Computed values

cobalt tin phosphide (Co4SnP) (space group P-6m2, no. 187), at 16 GPa / PBE / density of states N(E) averaged over approximately E_F ± 0.2 eV: 0.924 states/eV per atom / maximum local spin moment: 0.000 μB
molybdenum iridium silicide (MoIr2Si6) (space group P-3m1, no. 164), at 5 GPa / RPBE+SOC / density of states N(E) averaged over approximately E_F ± 0.2 eV: 0.350 states/eV per atom
Al2Cu intermetallic (space group P-3m1, no. 164), +1.5% biaxial strain in the (11-20) plane / LDA / density of states N(E) averaged over approximately E_F ± 0.2 eV: 0.245 states/eV per atom / mean Fermi speed: 10.31 10⁵ m/s
delta-TaN (space group Fm-3m, no. 225) / PBEsol (remark: doubtful) / density of states N(E) averaged over approximately E_F ± 0.2 eV: 0.368 states/eV per atom
ordered CdSe0.5Te0.5 (space group P-6m2, no. 187) / PW91 / density of states N(E) averaged over approximately E_F ± 0.2 eV: 0.158 states/eV per atom / mean Fermi speed: 3.701 10⁵ m/s
rock-salt YSe (space group Fm-3m), +1.2% biaxial strain in the (001) plane / PBEsol / density of states N(E) averaged over approximately E_F ± 0.2 eV: 0.502 states/eV per atom / mean Fermi speed: 8.272 10⁵ m/s / energy relative to the unstrained structure: 4.392 meV per atom / mean in-plane stress σ_∥ (positive = tensile): 2.547 GPa
Ti2TaW3 intermetallic (space group P3m1, no. 156) / PBEsol / density of states N(E) averaged over approximately E_F ± 0.2 eV: 1.063 states/eV per atom
CdAl2CGe (space group P3m1, no. 156), on the lattice of MgAl2CGe / PBEsol / density of states N(E) averaged over approximately E_F ± 0.2 eV: 0.219 states/eV per atom
molybdenum chromium boride (MoCrB8) (space group C2/m, no. 12) / PBEsol / density of states N(E) averaged over approximately E_F ± 0.2 eV: 0.105 states/eV per atom
ordered Hf0.5Zr0.5N (space group P4/nmm, no. 129) / LDA / density of states N(E) averaged over approximately E_F ± 0.2 eV: 0.301 states/eV per atom
MnFeCo2Ni4 intermetallic (space group Pmm2, no. 25), +1% uniaxial strain along [001], other dimensions held / PBEsol / density of states N(E) averaged over approximately E_F ± 0.2 eV: 1.077 states/eV per atom / degree of spin polarisation around E_F: -7.98 % / maximum local spin moment: 2.773 μB / energy relative to the unstrained structure: 0.893 meV per atom / σ_uniaxial (tensile > 0): 2.748 GPa
bismuth iodide (BiI) (space group Fm-3m, no. 225) / PBE+D3(BJ) / density of states N(E) averaged over approximately E_F ± 0.2 eV: 0.835 states/eV per atom / mean Fermi speed: 10.32 10⁵ m/s / ΔE (vs. C2/m phase): 533.0 meV per atom
rock-salt HfN (space group Fm-3m, no. 225) / LAK / density of states N(E) averaged over approximately E_F ± 0.2 eV: 0.289 states/eV per atom / mean Fermi speed: 11.26 10⁵ m/s
zinc-blende CuF / r2SCAN / density of states N(E) averaged over approximately E_F ± 0.2 eV: 1.331 states/eV per atom / mean Fermi speed: 0.869 10⁵ m/s / ΔE (vs. I4/mmm phase): 82.23 meV per atom
Al2GaNSb2 (space group P3m1, no. 156) / PBE+D3(BJ) / density of states N(E) averaged over approximately E_F ± 0.2 eV: 0.265 states/eV per atom
NiCuIn3 intermetallic (space group P3m1, no. 156), -1% uniaxial strain along [1-100] / PBEsol / density of states N(E) averaged over approximately E_F ± 0.2 eV: 0.227 states/eV per atom / energy relative to the unstrained structure: 0.626 meV per atom / σ_uniaxial (tensile > 0): -1.021 GPa